Simulation summary

With GFN1-xTB (tight binding), we obtain for Ga2AlBAs4 (space group Pm, monoclinic) (+0.75% axial strain in the [100] direction) a strain energy of 0.289 meV atom⁻¹ and a σ_uniaxial (tensile > 0) of 0.602 GPa. Calculations on Ni6InAs (space group P4/mmm, tetragonal) (-1.5% biaxial (001) strain at constant perpendicular cell length) with MACE-MPA-0 (machine-learned potential) yield a strain energy of 6.829 meV atom⁻¹ and a mean biaxial stress (tension positive) of -6.156 GPa. Calculations on Si (elemental silicon) (space group C2/m, monoclinic) (+1.2% axial strain in the [100] direction) with PET-MAD-S 1.6 (machine-learned potential) yield a strain energy of 1.149 meV atom⁻¹ and a σ_uniaxial (tensile > 0) of 1.450 GPa. With Stillinger-Weber (force field), we obtain for Cd2HgZnS4 (space group P3m1, trigonal) ((0001)-plane biaxial strain: -1.6%) a strain energy of 5.420 meV atom⁻¹ and a mean biaxial stress (tension positive) of -2.341 GPa. Calculations on Ba2ZnAsBi (space group Ima2, orthorhombic) (+2.4% strain along [100], no Poisson relaxation) with MACE-MPA-0 (machine-learned potential) yield a strain energy of 3.529 meV atom⁻¹ and a σ_uniaxial (tensile > 0) of 1.308 GPa. With PET-MAD-S 1.6 (machine-learned potential), we obtain for wurtzite ZnSe (space group P63mc) (-2% biaxial strain in the (0001) plane) a strain energy of 7.340 meV atom⁻¹ and a mean biaxial stress (tension positive) of -2.667 GPa. Calculations on Cs2CdSe2O6 (space group R-3m, rhombohedral) (+1.5% biaxial (10-10) strain at constant perpendicular cell length) with PET-OMat-S (machine-learned potential) yield a strain energy of 1.873 meV atom⁻¹ and a mean biaxial stress (tension positive) of 0.946 GPa. Calculations on HfGeO4 (space group Cmmm) (+1% biaxial strain in the (001) plane) with SevenNet-0 (machine-learned potential) yield a strain energy of 2.459 meV atom⁻¹ and a mean biaxial stress (tension positive) of 3.449 GPa. With SevenNet-l3i5 (machine-learned potential), we obtain for cotunnite (lead dichloride) (space group Pnma, orthorhombic) (+1.6% strain along [100], no Poisson relaxation) a strain energy of 0.602 meV atom⁻¹ and a σ_uniaxial (tensile > 0) of 0.419 GPa. With GGA-PBEsol, we obtain for NaBa4Bi3O (space group I4/mcm, tetragonal) (+3% strain along [001], no Poisson relaxation) a strain energy of 4.686 meV atom⁻¹ and a σ_uniaxial (tensile > 0) of 1.463 GPa. Calculations on Zr3N2 (space group R-3c, rhombohedral) (-1.5% biaxial (10-10) strain at constant perpendicular cell length) with SevenNet-l3i5 (machine-learned potential) yield a strain energy of 9.043 meV atom⁻¹ and a mean biaxial stress (tension positive) of -6.783 GPa. Calculations on In2O3 (indium sesquioxide) (space group C2/m, monoclinic) (-1% axial strain in the [001] direction) with GGA-PBEsol yield a strain energy of 0.619 meV atom⁻¹ and a σ_uniaxial (tensile > 0) of -1.244 GPa.